Computed values

[MACE-MPA-0 (machine-learned potential)] Mg3O2S3SeTe2Zn5 [Pmm2]: bulk modulus = 56 GPa
[DFT-PBEsol] FeNTi3 [Cmcm]: bulk modulus = 205 GPa
[PET-OMat-S (machine-learned potential)] FeMnNi8Pt2 [C2/m]: bulk modulus = 139 GPa
[EAM (force field)] MgNi4Ag4 [I4/mmm]: bulk modulus = 112 GPa